When tetragonal FNbO3Rb2 (space group I4mm) is calculated with SevenNet-0 (machine-learned potential) (remark: without LO-TO splitting), the highest Γ-point phonon frequency is 782 cm^-1.